crystal & case & method & remark & mean ICOHP of the intact Ga–As back bonds before modification, for surface Ga bonded to 1 O of the added atoms [eV] & avg. ICOHP (Ga–As back bonds, intact), after modification, surface Ga bound to 1 added O [eV] \\
\hline
bare GaAs(110) following oxygen adsorption, 26.6 × 10¹⁴ cm⁻² O added & 1.35 nm² slab cell & r²SCAN+rVV10 & a rebuilt layer, which a real surface needn't reach; from a provisional projection & -4.91 & -4.87 \\